First-principles data

## V3MoN2 (P3m1)
r2SCAN results
C33: 424.1 GPa
C44: 97.93 GPa
Poisson's ratio from the Hill-averaged bulk and shear moduli: 0.301
v_L (polycrystal): 7.739 km/s
transverse elastic wave velocity in the polycrystal: 4.130 km/s
Debye temperature Θ_D from the average sound velocity: 619.2 K

## Ba2SBr2 (R-3m)
LDA results
C33: 38.94 GPa
C44: 19.64 GPa
Poisson's ratio from the Hill-averaged bulk and shear moduli: 0.321

## NiCu6 (R-3)
r2SCAN results
C33: 304.4 GPa
C44: 54.28 GPa
Poisson's ratio from the Hill-averaged bulk and shear moduli: 0.336
v_L (polycrystal): 5.274 km/s
transverse elastic wave velocity in the polycrystal: 2.623 km/s
Debye temperature Θ_D from the average sound velocity: 391.1 K

## 1T-ZrSe2, at 0.5 GPa
rVV10 results
C33: 51.51 GPa
C44: 13.32 GPa
Poisson's ratio from the Hill-averaged bulk and shear moduli: 0.242

## CIN (R3m)
LDA results
C33: 184.7 GPa
C44: 3.43 GPa
Poisson's ratio from the Hill-averaged bulk and shear moduli: 0.260

## HgInPS (R3m)
r2SCAN results
C33: 117.0 GPa
C44: 22.45 GPa
Poisson's ratio from the Hill-averaged bulk and shear moduli: 0.321
v_L (polycrystal): 3.979 km/s
transverse elastic wave velocity in the polycrystal: 2.045 km/s
Debye temperature Θ_D from the average sound velocity: 230.5 K

## Mg2RhAl3 (R-3m)
PBEsol results
C33: 225.1 GPa
C44: 69.22 GPa
Poisson's ratio from the Hill-averaged bulk and shear moduli: 0.239
v_L (polycrystal): 6.806 km/s
transverse elastic wave velocity in the polycrystal: 3.983 km/s
Debye temperature Θ_D from the average sound velocity: 515.4 K

## LiAgScAlS4 (I-4), at the lattice parameters of LiAgAlGaS4
PBEsol results
C33: 66.83 GPa
C44: 12.57 GPa
Poisson's ratio from the Hill-averaged bulk and shear moduli: 0.426
v_L (polycrystal): 4.942 km/s
transverse elastic wave velocity in the polycrystal: 1.770 km/s
Debye temperature Θ_D from the average sound velocity: 219.8 K